First-principles data

BiCd$_2$In$_2$SbSe$_2$ in Pm, no. 6, 1 + 1 superlattice
functional: r²SCAN
average bond length from Sb to its 4 closest atoms: 2.800 Å
average bond length from Bi to its 4 closest atoms: 2.850 Å

AsSbSiZn in I2$_1$2$_1$2$_1$, no. 24, 1 + 1 superlattice
functional: HSE
average bond length from Sb to its 4 closest atoms: 2.582 Å